crystal  symmetry  case  method  remark  p contribution to the site's PAW-sphere spin magnetisation [electrons]
HfO2  Pca21  Sc on Hf's site next to Ti on Hf's site, charge 0, spin 1/2, about C1 symmetry, nucleus: O with 3 Hf at 2.02 to 2.20 Å, 2.59 Å from the atom with the most spin  HSE06  a lower, rearranged state exists; the electron may be partly the host's own  0.060
baddeleyite (zirconium dioxide)  -  rhodium substitutional on zirconium (Rh_Zr), charge +1, spin 1, about C1 symmetry, nucleus: O with 1 Rh at 1.91 Å and 2 Zr at 2.13 to 2.14 Å, 1.91 Å from the atom with the most spin, mean of 2 alike  HSE06  -  0.066